Simulation summary

DFT-HSE06 predicts that Ba<sub>2</sub>Bi<sub>2</sub>O<sub>5</sub> (Pbam) has a theoretical minimum direct energy gap of 1.67 eV. r2SCAN+rVV10 predicts that PbGeS<sub>2</sub> (P-1) has a magnetic moment of 0.00 Bohr magnetons per atom. DFT-r2SCAN gives Ir4ZnB3 (#47) a formation energy of -0.12 eV atom⁻¹. DFT-r2SCAN predicts that CuNbF<sub>6</sub> (C2/m) has a crystallographic density D<sub>x</sub> of 3.78 g cm⁻³, a signed distance to the hull of all other phases (positive above) of 32 meV atom⁻¹ and a crystal binding energy relative to isolated atoms of 4.77 eV atom⁻¹. DFT-r2SCAN gives HfO2: polar orthorhombic HfO2 with 1 O, 1 Y and 2 H added, and 1 Hf removed, in charge state +1, structure 28480a an energy relative to the starting structure of -0.65 eV. DFT-r2SCAN gives oldhamite (calcium sulfide) a theoretical minimum direct energy gap of 3.63 eV. As measured, CaS (Fm-3m) has a smallest direct gap of 5.34 eV (NaCl type, single crystal, 2 K, direct gap at X point). r2SCAN+rVV10 gives NaAg<sub>2</sub>TaS<sub>4</sub> (I-42m) a crystallographic density D<sub>x</sub> of 5.34 g cm⁻³, a signed distance to the hull of all other phases (positive above) of 20 meV atom⁻¹ and a crystal binding energy relative to isolated atoms of 4.31 eV atom⁻¹. HSE (33% exact exchange) gives cubic-phase GaN containing 10^18.76 magnesium atoms/cm³ and 10^18.7 germanium atoms/cm³, grown in 10^0 bar of hydrogen at 1400 °C (anion share 1) and subsequently heat-treated at 800 °C (remark: hydrogen from H2 or its compound with the anion, whichever gives it the lower chemical potential) an E<sub>A</sub> − E<sub>V</sub> of 0.351 eV. r2SCAN+rVV10 gives TlInO<sub>2</sub>Cl<sub>2</sub> (P2<sub>1</sub>/m) a V/N of 20.1 Å3/atom. DD-r2SCANH with spin-orbit coupling gives RbAlMo<sub>2</sub>O<sub>8</sub> (rubidium aluminum molybdate) (P-3m1) a lowest direct band-to-band transition energy minus band gap in DD-r2SCANH of 0.00 eV. DFT-r2SCAN gives the (0001) surface of LaLuAg2Pb2 (P3m1) a r²SCAN adsorption energy E<sub>ads</sub> of molecularly adsorbed CH<sub>4</sub> of -0.18 eV. DFT-r2SCAN gives Zn<sub>3</sub>S<sub>2</sub>Cl<sub>2</sub> (Cm) a formation energy of -1.09 eV atom⁻¹. DFT-PBE gives the (1 1 0) surface of TiAu<sub>2</sub> (I4/mmm) a surface energy σ of 1.18 J m⁻². DFT-r2SCAN predicts that the (1 1 0) surface of YRhP (P2<sub>1</sub>3) has a r²SCAN adsorption energy E<sub>ads</sub> of molecularly adsorbed CH<sub>4</sub> of -0.29 eV and a r2SCAN final-state (FS) energy of CH<sub>4</sub> split into neighbouring adsorbates of -0.12 eV. Our DFT code (r2SCAN) gives Si, doped with 10^19.88 cm⁻³ B, grown at 900 °C with 10^−2.5 bar of hydrogen, annealed at 400 °C a log₁₀ of the valence-band hole concentration in cm⁻³ of 19.88 and a supersaturation of the dopant of 0.105 eV. r2SCAN+rVV10 predicts that BaNi<sub>2</sub>GeSi (Amm2) has a V/N of 19.8 Å3/atom. DFT-r2SCAN gives GaAlO<sub>3</sub> (R-3) a hydrogenic donor binding energy of 43.52 meV, an orbit radius of a donor electron in the hydrogenic model of 13.9 Å and a static dielectric constant for point-charge screening of 11.8. DFT-r2SCAN gives LiAgO2 (Cmme) a V/N of 11.2 Å3/atom. VASP (PBEsol with hybrid band edges) gives silicon grown at 1200 °C under a hydrogen partial pressure of 10^−3 bar with indium and arsenic concentrations of 10^17.5 and 10^20 cm⁻³ respectively a log₁₀ of the valence-band hole concentration in cm⁻³ of 0.8068, an E<sub>A</sub> − E<sub>V</sub> of 0.0977 eV, a log10 of the solubility limit in cm⁻³ of 18.58 and a supersaturation of the dopant of -0.163 eV. VASP (RPBE) gives Ir<sub>3</sub>Re/Os(0001) (ε = +2%, T = 25 °C, p = 10000 Pa) a lowest ΔE for place exchange with the second layer of -0.38 eV, a barrier for the reaction of atomic oxygen with atomic hydrogen of 1.25 eV, a barrier height for OH + H of 1.13 eV and a log10 of the time to clean the surface in seconds of 7.28. DFT-r2SCAN gives ThFe<sub>2</sub>Ge<sub>2</sub> (I4/mmm) a magnetic moment of 0.00 Bohr magnetons per atom. HSE06+D3 gives Nb<sub>2</sub>(TeO<sub>6</sub>)(SeO<sub>3</sub>)<sub>2</sub> (P-1) (spin-unpolarized) a V/N of 13.8 Å3/atom. DFT-HSE06 predicts that Tl2AlF5 (P4/mmm) has a theoretical minimum direct energy gap of 5.06 eV. DFT-PBE gives the (10-11) surface of NiAs-type IrSb a work function φ of 4.42 eV.